Compound, Symmetry, Case, Functional, Remark, Result
interstitial hydrogen in amorphous indium gallium oxide (In:Ga = 1:1), -, "180-atom sample no. 8, Fermi level at the conduction band minimum, against ½H2", r²SCAN, a learned potential made the glass; not checked against measurements, "ΔEf of the most stable configuration among the sites, q = +1 -1.23 eV; formation energy at the most stable site in charge state -1 (hydride only at charge -1) 1.18 eV; defect formation energy at the lowest-energy site (q = -1, OH beside two trapped electrons) 1.01 eV"
gaseous MoSCl3⁺, -, cation of: trichlorosulfidomolybdenum, ωB97M-V//ωB97X-D3(BJ), -, spin multiplicity of the ground state 1
wurtzite GaN, P63mc, "Ag on Ga's site, net spin 3 μB at charge +1 and 2 μB at charge 0", HSE, -, (+1/0) CTL above the VBM 0.67 eV; (+1/0) CTL below the CBM 2.55 eV
low quartz (silica), -, "Ga_Si-S_O complex, charge -1", r²SCAN, such values missed their lab check, initial-state O 1s core-level binding energy shift relative to the pristine crystal for an atom 3.8 Å from the defect center (higher value of 2 inequivalent site types at that distance) -0.80 eV; O 1s EB(defective) − EB(pristine) in the initial-state picture for an atom 3.9 Å from the defect centre -0.69 eV; O 1s EB(defective) − EB(pristine) in the initial-state picture for an atom 4.7 Å from the defect centre -0.88 eV
gaseous Ir(PF3), -, name: (trifluorophosphine)iridium, PBE0-D3(BJ)//ωB97X-D3(BJ), "not checked against measurements; includes a large, rough spin-orbit shift; a ground state's spin is unsure", adiabatic electron affinity (EA_a) 1.15 eV; vertical detachment energy of the anion 1.36 eV
one NH3 molecule on free-standing graphene with a six-atom hole (one ring) whose 6 rim atoms are replaced by O, -, -, r²SCAN+rVV10, r2SCAN+rVV10 missed its lab check on the few such cases measured, "energy at the top of the permeation barrier, measured from the gas-phase level 0.218 eV; physisorption energy (negative if bound) -0.228 eV; translocation barrier measured from the physisorption minimum 0.45 eV"
"Si3Ge:As (P-4m2, [As] = 3.8×10²⁰ cm⁻³, 3.12% of Ge sites)", -, "ordered alloy, periodic array of neutral dopants, at the undoped r2SCAN lattice, no spin-orbit coupling", LAK on r²SCAN geometries, not checked against measurements; the sampled k-points may miss some valleys, εF − εc 0.277 eV
Cl at the Σ9 symmetric tilt GB in fcc Rh with boundary plane (221) and tilt axis [1-10], -, 1.15 solute atoms per nm², GGA-PBEsol, the same calculation in r2SCAN missed its lab check, solute segregation energy from its most stable site in bulk Rh to the most favourable segregation site (negative for exothermic segregation) -1.22 eV